Computed values

Task: estimate the DFT-LDA result for the (101) surface of Ca5Zn4Ga (space group P4/mmm) (10.6 Å film) (remark: doubtful: it includes the strain energy of another functional's geometry).
Answer: surface energy 1.0 J/m²

Q: What does GGA-PBEsol give for SrHN (110) (space group Cmcm) (12.0 Å thin film)?
A: The surface energy is 0.5 J/m².

Task: estimate the N12 result for CaHgI₂ (112̄0) (space group R3̄m) (15.4 Å thin film) (remark: doubtful: it includes the strain energy of another functional's geometry).
Answer: surface energy 0.1 J/m²

Task: estimate the r2SCAN+rVV10 result for Hf₃MnIr₂ (110) (space group P4/mmm) (4.6 Å thin film) (remark: doubtful: it includes the strain energy of another functional's geometry).
Answer: surface energy 2.0 J/m²

Task: estimate the r2SCAN+SOC result for the (10-10) surface of Ca3ZnAl3Ge2 (space group P-62m) (6.0 Å film) (remark: doubtful: it includes the strain energy of another functional's geometry).
Answer: surface energy 1.1 J/m²

Q: What does GGA-PBEsol give for the (101) surface of Sr4IrAu (space group P4/mmm) (16.9 Å film)?
A: The surface energy is 0.5 J/m².

Task: estimate the rev-vdW-DF2 result for Mg₄ZnSn₃ (110) (space group P4/mmm) (6.8 Å thin film) (remark: doubtful: it includes the strain energy of another functional's geometry).
Answer: surface energy 0.6 J/m²

Task: estimate the DFT-LDA result for Zr₃CoGe₂ (001) (space group Pnma) (15.6 Å thin film) (remark: doubtful: it includes the strain energy of another functional's geometry).
Answer: surface energy 2.0 J/m²

Task: estimate the HSE12s result for the (100) surface of Ru2CuAl3 (space group P4/nmm) (8.5 Å film) (remark: doubtful: it includes the strain energy of another functional's geometry).
Answer: surface energy 2.0 J/m²

Task: estimate the HSE result for MoCo₅ (101̄0) (space group P6̄2m) (11.3 Å thin film) (remark: doubtful: it includes the strain energy of another functional's geometry).
Answer: surface energy 1.5 J/m²

Q: What does PET-MAD-S 1.6 (machine-learned potential) give for the (100) surface of MgAg2Cu (space group I4/mmm) (6.0 Å film)?
A: The surface energy is 1.1 J/m².

Q: What does MACE-MPA-0 (machine-learned potential) give for TaWMo (100) (space group Fmm2) (4.8 Å thin film)?
A: The surface energy is 3.5 J/m².

Task: estimate the GGA-PBEsol result for CaMnRuSi₂ (100) (space group I4̄m2) (7.9 Å thin film).
Answer: surface energy 2.0 J/m²

Q: What does HSE give for the (100) surface of LuCu2Si2 (space group I4/mmm) (7.7 Å film) (remark: doubtful: it includes the strain energy of another functional's geometry)?
A: The surface energy is 1.8 J/m².

Q: What does HSE give for Pb₃CdSeTe₃ (010) (space group Amm2) (22.0 Å thin film) (remark: doubtful: the cell's symmetry or starting geometry may have kept it from a lower structure)?
A: The surface energy is 0.4 J/m².

Q: What does PET-OMAD-S (machine-learned potential) give for La₂PdAl₆ (101̄0) (space group P3̄m1) (21.0 Å thin film)?
A: The surface energy is 0.9 J/m².